N2TiZn2Zr3 [Pm, no. 6]; PET-OMat-S (machine-learned potential); G_VRH: 71.38 GPa; E_Hill: 178.4 GPa; highest Γ-point phonon frequency of the simulation cell: 542.9 1/cm; energy relative to the composition-weighted average of Ti2ZnN and Zr2ZnN in their R-3m forms: 18.99 meV per atom; Poisson's ratio (Voigt–Reuss–Hill average): 0.249; longitudinal sound velocity vl (polycrystalline): 5.764 km s⁻¹
Al2BaHg2Mg [P-3m1, no. 164]; AM05; mean atomic volume: 24.0 Å3/atom
FePdPt2 [P4/mmm], +0.75% uniaxial strain along [110]; DFT (r2SCAN); N(E) within ~0.2 eV of EF: 0.653 states/eV per atom; maximum site-projected spin moment: 3.571 Bohr magnetons; elastic strain energy: 0.584 meV per atom; applied uniaxial stress (σ > 0 for tension): 1.732 GPa
PtS2Se2Sn [Cm, no. 8]; rev-vdW-DF2; G_VRH: 21.88 GPa; E_Hill: 54.96 GPa; Poisson's ratio (Voigt–Reuss–Hill average): 0.256